Simulation summary

With r²SCAN+rVV10, we obtain for CdPd2Te6 in C2/m, No. 12 an atomic volume of 25.9 Å3/atom.